Computed values

* K4ZnAs2 [R-3m]: TASK (remark: doubtful) hole mass (harmonic mean over directions) 3.356 m_e
* chalcopyrite silver gallium ditelluride: GGA-PBEsol shear modulus (Hill average) 18.11 GPa, Young's modulus (Hill average) 48.38 GPa, elastic constant C11 65.73 GPa, elastic constant C12 41.69 GPa, elastic constant C13 41.50 GPa